Calculated properties

When a Ga atom (bonded to 4 O at 1.83 to 1.88 Å) (the lower in coupling of 2 such) in amorphous In-Ga oxide (In:Ga = 1:5) (defect-free, quenched sample 6) is calculated with HSE06 on r²SCAN geometries (remark: such values missed their lab check; a learned potential made the glass), the nuclear quadrupole coupling constant C_Q of ⁷¹Ga is 13.5 MHz.
We ran DD-r²SCAN on the point defect Ta(Al) in α-Al2O3 (net spin 2 μB at charge 0 and 3 μB at charge -1) (remark: such values missed their lab check) and found that its vertical photoluminescence energy for electron capture at charge 0 is 1.23 eV, its E_abs for electron photoemission to the conduction band from q = -1 (vertical) is 3.49 eV, its Eem^vert (h⁺ capture, initial q = -1) is 6.66 eV and its vertical photoionisation energy for hole release from charge state 0 is 8.92 eV.
When C diffusion along the Σ7 (321)[-111] symmetric tilt grain boundary in bcc Mo is calculated with r2SCAN (remark: this method missed its lab check), the energy of substitutional C relative to the lowest-energy C configuration there is 1.40 eV and the relative stability of the C interstitial (energy above the lowest-energy C state there) is 0.00 eV.
When In-site-doped InGaZnO4 (R3m, Hf/(Hf + In) = 4 at.%, N_Hf = 4.9×10²⁰ cm⁻³) (crystal with Ga and Zn in separate layers, periodic array of neutral dopants, at the undoped r2SCAN lattice, site symmetry 3m, no spin-orbit coupling) is calculated with r2SCAN (remark: not checked against measurements; another form is close in energy, and other methods may prefer it), the valence-band shift ΔEv relative to the undoped crystal, aligned at the host cores is 0.000 eV, the unfolded spectral weight of the valence band maximum is 99 %, the fraction of the valence band edge state on hafnium is 0.0 %, the CBM shift upon doping, with host-core alignment is 0.015 eV, the unfolded weight at the conduction band edge Ec is 100 % and the Hf-projected weight of the conduction-band edge is 0.4 %.
We ran G0W0@ωB97X-D3(BJ)//ωB97X-D3(BJ) on gaseous IrMeCl2 (name: dichloro(methyl)iridium) (remark: not checked against measurements) and found that its binding energy of occupied level 13, counted from the highest, with levels of like energy grouped is 13.7 eV, its binding energy of occupied level 14, counted from the highest, with levels of like energy grouped is 15.0 eV, its binding energy of occupied level 15, counted from the highest, with levels of like energy grouped is 15.2 eV, its binding energy of occupied level 16, counted from the highest, with levels of like energy grouped is 15.3 eV, its binding energy of occupied level 17, counted from the highest, with levels of like energy grouped is 15.6 eV and its binding energy of occupied level 18, counted from the highest, with levels of like energy grouped is 23.0 eV.
We ran PBEsol ΔSCF on r²SCAN+rVV10 geometries on an I atom (bonded to Co and Si of the surface) of reacted HfI4 (split into HfI3 (on Co and Si) and I (on Co and Si)) on Si-terminated bare CoSi2(111) surface (outermost trilayer Si-Co-Si) (coverage 0.91 per nm²) (remark: its lab check passed, but had no case like this; other products may be lower) and found that its I 3d5/2 core-level binding energy relative to EF (calibrated against one experimental peak) is 619.37 eV.
When a bilayer of H-MoSTe (S-Mo-Te from the bottom) on H-MoSTe (Te-Mo-S from the bottom) sliding from AbA BaB to AbA CbC stacking (sites lettered from the bottom, anions in capitals) is calculated with LDA (remark: not checked against measurements; rough, as the gap is nearly or fully closed), the sliding energy barrier from AbA CbC stacking is 27.29 meV per unit cell, the sliding barrier per area (out of AbA CbC stacking) is 2.908 meV/Å², the activation barrier Ea for lateral sliding from the AbA BaB stacking order is 13.36 meV per unit cell and the peak interlayer shear stress (out of AbA CbC stacking) is 812 MPa.
We ran transition-state theory on RPBE//r²SCAN+rVV10 on the etch step (*O)3SiF + HF(g) → (*O)2SiF2 + *OH (HF breaking the Si-O back bond) on amorphous SiO2 with an OH coverage of 4.1 nm⁻² (at a site where one Si atom starts bonded to F at 1.59, O at 1.60, O at 1.63, O at 1.63 Å, 1.45 nm² cell) (remark: r2SCAN+rVV10 missed its lab check on barriers; one patch of a glass that a learned potential made; one site of one small amorphous model; the reference surface relaxed to a lower form; the surface is metastable, as it has a lower form) and found that its common logarithm of the elementary-step rate constant in s⁻¹ at 25 °C, referenced to the adsorbed state is -5.7 and its common logarithm of the elementary-step rate constant in s⁻¹ at 250 °C, referenced to the adsorbed state is 2.1.
We ran harmonic transition-state theory on optB88-vdW//rev-vdW-DF2 on the reaction Al(dmap)(CH3)2* → Al(CH3)2* + dmap* on Al/Cu-terminated θ-CuAl2(101) (dmap: 1-dimethylamino-2-propoxide) (remark: the same calculation in rev-vdW-DF2 missed its lab check on barriers; DFT didn't follow the whole path) and found that its log10 of the rate constant of the forward reaction in s⁻¹ at 200 °C is 4.4, its log10 of the rate constant of the forward reaction in s⁻¹ at 300 °C is 5.8, its log10 of the rate constant of the forward reaction in s⁻¹ at 400 °C is 6.8, its log10 of the reverse rate constant in s⁻¹ at 300 °C, per site at unit coverages is 6.2 and its log10 γ at 300 °C, γ = reaction probability per gas-surface collision is 0.0.
When the (Bi(Si) + Au(Si)) complex in Si (charge +1, spin 3/2, about C3v symmetry, nucleus: Bi with 3 Si at 2.62 Å and 1 Au at 2.75 Å, part of the defect, 2.75 Å from the atom with the most spin) is calculated with r²SCAN on HSE06 geometries (remark: the ground state is unsure), the spin density integrated over the atom's Voronoi cell is 0.194 electrons.
We ran G0W0@ωB97X-D3(BJ)//ωB97X-D3(BJ) on gaseous NbF3Cl2 (name: dichlorotrifluoroniobium) (remark: not checked against measurements) and found that its binding energy of occupied level 13, counted from the highest, with levels of like energy grouped is 25.5 eV, its binding energy of occupied level 14, counted from the highest, with levels of like energy grouped is 35.6 eV and its binding energy of occupied level 15, counted from the highest, with levels of like energy grouped is 36.6 eV.
We ran r2SCAN on an O atom (bonded to 4 Ga at 1.95 to 2.12 Å) in amorphous In-Ga oxide (In:Ga = 1:2) (defect-free, quenched sample 5) (remark: such values missed their lab check; a learned potential made the glass; the sign means little, as η is near 1) and found that its oxygen-17 quadrupolar coupling C_Q is -2.83 MHz and its EFG asymmetry parameter η is 0.95.
When an O atom (bonded to 4 Zn; 3.35 Å from the defect) at an O vacancy holding one H (charge +1; as H on metal; the missing O was bonded to 1 Ga and 2 Zn; nearest metals Zn at 1.8 Å, Ga at 1.8 Å, Ga at 2.8 Å, Zn at 2.9 Å and Zn at 3.4 Å) in In-Ga-Zn oxide (amorphous, 1:3:6 metal atomic ratio) is calculated with r2SCAN (remark: such values missed their lab check; a learned potential made the glass; the sign means little, as η is near 1), the oxygen-17 quadrupolar coupling C_Q is -3.19 MHz and the EFG asymmetry parameter η is 0.90.
We ran PBEsol on the band of the symmetric C-H stretch of CH3 bonded to Si (3 modes per cell) at the reacting site after the step N-H* + SiMe3(NMe2) → N-SiMe3* + HNMe2 on amorphous Si3N4 with 4.3 NH2 and 4.3 NH per nm² (1.2 nm² cell) (remark: not checked against measurements; one small patch, and a learned potential made the glass; the product may have lower forms) and found that its IR intensity per cell with the field normal to the surface is 5.4 km/mol.
When a Ge dangling bond with mixed back-bonding (two Si, one Ge) near SiO2-covered relaxed Si0.75Ge0.25(001) (0.9 Å into the Si0.75Ge0.25 from interface 1, total charge 0, reaction: Ge• + H2 → Ge-H + H) is calculated with HISS (remark: one path at one site in one model; an end point may not be fully relaxed; the same calculation in HSE06 missed its lab check), the E(separated products) − E(separated reactants) is 1.19 eV.
We ran RPBE on r²SCAN+rVV10 geometries on isolated Re atom on defective free-standing ML 1T-PtS2 (one V_S, upper S sublayer) (remark: the same calculation in r2SCAN+rVV10 missed its lab check; the saddle is unconfirmed) and found that its penetration transition-state energy vs. free atom is -0.54 eV.
We ran r2SCAN on an In atom (bonded to 5 O; 2.69 Å from the defect) at interstitial H (charge +1; as a hydroxyl; nearest metals Ga at 2.5 Å, In at 2.6 Å, In at 2.7 Å, Ga at 2.9 Å and Zn at 3.0 Å) in In-Ga-Zn oxide (amorphous, 1:1:2 metal atomic ratio) (remark: such values missed their lab check, which had only other elements; a learned potential made the glass) and found that its ¹¹⁵In C_Q is -244 MHz and its EFG asymmetry parameter η is 0.41.
We ran rev-vdW-DF2//r²SCAN+rVV10 on the etch step (*Ge)2(*SiH)Ge• + CH2F2(g) → (*Ge)2(*SiH)GeF + CH2F(g) (the dangling bond taking F from CH2F2) on hydrogen-passivated Si0.5Ge0.5(100)-2×1 surface with a single H bonded to every dimer atom (1.22 nm² cell) (remark: not checked against measurements; one random arrangement of the alloy) and found that its initial-state adsorption energy Ead (negative for binding) is -0.19 eV, its reaction energy from separated reactants to separated products is 0.45 eV, its reaction energy from separated reactants to adsorbed products is 0.23 eV and its desorption energy of the gas-phase product is 0.22 eV.
When interstitial H in amorphous In-W oxide (In:W = 14:1) (156-atom sample no. 6) is calculated with r2SCAN (remark: a learned potential made the glass; not checked against measurements; the RPA puts such levels lower in energy; the trap may ionise in a larger cell), the (+1/-1) charge transition level below the conduction band minimum, between the most stable site of each charge state is -1.16 eV.
We ran r2SCAN on an In atom (neighbours O at 2.05, 2.07 and 2.18 Å; H at 1.86 and 1.88 Å; nearest metal In at 3.27 Å; 1.78 Å from the defect) at an O vacancy holding two H (charge 0; as two H on metals; the missing O was bonded to 3 In; nearest metals In at 1.8 Å, In at 2.2 Å, In at 2.3 Å, In at 3.1 Å and In at 3.3 Å) in amorphous ternary oxide containing indium and zinc in a mole ratio of 5 to 1 (remark: such values missed their lab check, which had only other elements; a learned potential made the glass; includes a lasting rearrangement of the glass) and found that its ¹¹⁵In C_Q is 188 MHz and its EFG asymmetry parameter η is 0.17.
When a Ga atom (bonded to 4 O at 1.82 to 1.88 Å) in amorphous In-Ga-Zn oxide (In:Ga:Zn = 3:2:1) (defect-free, quenched sample 4) is calculated with r2SCAN (remark: such values missed their lab check; a learned potential made the glass), the nuclear quadrupole coupling constant C_Q of ⁷¹Ga is 9.9 MHz and the EFG asymmetry parameter η is 0.83.
When a single Pt adatom on Ir(111) with both in-plane lattice constants reduced by 1.5% is calculated with transition-state theory on r²SCAN+rVV10 (remark: not checked against measurements), the surface-diffusion hop rate per path, lowest-barrier direction, 25 °C is 2.2e+07 s⁻¹, the surface-diffusion hop rate per path, lowest-barrier direction, 100 °C is 2.1e+08 s⁻¹, the surface-diffusion hop rate per path, lowest-barrier direction, 250 °C is 2.8e+09 s⁻¹ and the surface-diffusion hop rate per path, lowest-barrier direction, 400 °C is 1.2e+10 s⁻¹.
We ran PBEsol on diffusion of H along the Σ3 (112) symmetric tilt grain boundary with a [1-10] tilt axis in bcc Nb (remark: the same calculation in r2SCAN missed its lab check) and found that its ΔE_seg (reference: most stable solute site in bulk Nb, negative = segregation favored) is 0.00 eV.
When the point defect B(As) in AlAs (neutral, 2 unpaired electrons, 1e20 defects/cm³) is calculated with r²SCAN + T-matrix and Boltzmann transport (remark: this method missed its lab check; leaves out scattering by the defect's spin or reorientation; rough, as its electronic state depends on the k-points; sensitive to a small gap between the defect's levels), the mode-averaged phonon-defect scattering rate at 0.5 THz with only the interatomic force constants (IFCs) perturbed is 3.8 ns⁻¹, the mode-averaged phonon-defect scattering rate at 1 THz with only the interatomic force constants (IFCs) perturbed is 750 ns⁻¹, the mode-averaged phonon-defect scattering rate at 1.5 THz with only the interatomic force constants (IFCs) perturbed is 130 ns⁻¹, the mode-averaged phonon-defect scattering rate at 2 THz with only the interatomic force constants (IFCs) perturbed is 70 ns⁻¹, the mode-averaged phonon-defect scattering rate at 3 THz with only the interatomic force constants (IFCs) perturbed is 77 ns⁻¹ and the mode-averaged phonon-defect scattering rate at 4 THz with only the interatomic force constants (IFCs) perturbed is 82 ns⁻¹.
We ran DD-RSH-CAM on the point defect Rh(Zn) in MgZnSe2 [P-4m2] (an ordered alloy) (remark: less sure for a partly filled d or f shell) and found that its transition level ε(0/+1) measured from the VBM is 0.48 eV, its transition level ε(0/+1) measured down from the CBM is 3.27 eV, its transition level ε(-1/0) measured from the VBM is 2.64 eV and its transition level ε(-1/0) measured down from the CBM is 1.11 eV.
When the recoil ejection of AlO from the surface of initially clean Al(111) surface with O at a coverage of 7.3 × 10¹⁴ cm⁻² (kick along the outward normal to the group AlO as a whole with ligands that it shared with its neighbours, which has 8 Al-Al, 1 Al-O and 2 O-Al bonds to the surface and whose Al lies 0.70 Å below the highest atom, 0.83 nm² cell at 0 K) is calculated with RPBE on r²SCAN geometries (remark: the same calculation in r2SCAN missed its lab check on differences between elements' cohesive energies), the E_removal (neutral AlO to infinite separation, unrelaxed) is 6.58 eV.
When the (Ta(Hf) + C(O)) complex in HfO2 [Pca21] (charge -3, at a 4-fold site of O, C1 symmetry, atom: the defect's C, with 1 Ta, 3 Hf and 1 O as neighbours) is calculated with r2SCAN, the largest eigenvalue of the on-site force-constant matrix (all other atoms held fixed) is 30.1 eV/Å², the on-site force constant along the intermediate principal axis (all other atoms fixed) is 20.4 eV/Å² and the smallest eigenvalue of the on-site force-constant matrix with all other atoms held fixed is 18.3 eV/Å².
We ran r2SCAN on an O atom (bonded to 1 In and 3 Zn; to 2 In and 2 Zn without the defect; 2.64 Å from the defect) at interstitial H (charge -1; as a hydroxyl; nearest metals Zn at 2.2 Å, Zn at 2.4 Å, Zn at 2.5 Å, In at 2.7 Å and In at 2.7 Å) in amorphous ternary oxide containing indium and zinc in a mole ratio of 1 to 2 (remark: such values missed their lab check; a learned potential made the glass; metals trap two of the electrons, and in HSE06 such forms are almost never as stable as charge +1; includes a lasting rearrangement of the glass) and found that its oxygen-17 quadrupolar coupling C_Q is 3.15 MHz and its EFG asymmetry parameter η is 0.75.
When rutile GeO2 (P42/mnm) with Ce on 6.25% of the Ge sites (2.2×10²¹ cm⁻³) (periodic array of neutral dopants, at the undoped r2SCAN lattice, site symmetry mmm, no spin-orbit coupling) is calculated with LAK on r²SCAN geometries (remark: not checked against measurements; another form is close in energy, and other methods may prefer it), the computed mean energy of the Ce f level in the gap (above the valence band edge) is 2.79 eV, the computed bottom of the Ce f level in the gap (above the valence band edge) is 2.79 eV, the computed top of the Ce f level in the gap (above the valence band edge) is 2.80 eV, the filling of the Ce f level in the gap is 0.0 % and the share on Ce of the Ce f level in the gap is 99 %.
We ran r2SCAN on an O atom (of a hydroxyl; neighbours In at 2.26 Å (which has 6 O), In at 2.32 Å (6 O); H at 0.973 Å; 0.97 Å from the defect) at interstitial H (charge +1; as a hydroxyl; nearest metals In at 2.5 Å, Ga at 2.6 Å, In at 2.6 Å, Ga at 2.8 Å and In at 2.8 Å) in amorphous In-Ga oxide (In:Ga = 2:1) (remark: not checked against measurements; a learned potential made the glass; without the cell's charged background, about 0.2 eV higher per unit of positive charge; with the core hole its sign may differ) and found that its O 1s XPS binding energy shift (initial-state approximation) referenced to the mean of all O sites in the defect-free film is 0.67 eV and its change in the atom's initial-state O 1s binding energy on introducing the defect is 0.88 eV.
When the reaction Co(CH3N(CH2)CH2CH2N(CH3)CH3)* → Co* + CH3N(CH2)CH2CH2N(CH3)CH3* on Al/Co-terminated CoAl(110) precovered with 2.2 I per nm² (0.91 nm² cell) is calculated with rev-vdW-DF2 (remark: this method missed its lab check on clean surfaces' barriers; the barrier may be too high, as the path starts above the reactants' lowest state; only an estimate, as no saddle converged), the ETS − EIS, with the adsorbed reactant as initial state is 1.57 eV and the reverse activation energy relative to the separately adsorbed products is 1.09 eV.
We ran LAK on r²SCAN geometries on a Zn atom (bonded to 4 O; 3.62 Å from the defect) at an O vacancy holding one H (charge +1; as H on metal; the missing O was bonded to 3 In and 1 Zn; nearest metals In at 2.1 Å, In at 2.2 Å, Zn at 2.6 Å, In at 2.7 Å and Zn at 2.9 Å) in In-Ga-Zn oxide (amorphous, 3:1:1 metal atomic ratio) (remark: such values missed their lab check; a learned potential made the glass) and found that its ⁶⁷Zn quadrupolar coupling constant C_Q is 15.0 MHz.